First-principles data

According to RPBE on rescaled r²SCAN geometries, the Cu-H pair (Cu on Mo's site and interstitial H) in Mo (Im-3m) (108-site supercell) (remark: not checked against measurements) has a binding energy Eb in the most energetically favorable arrangement identified (positive values indicate attraction) of 0.347 eV.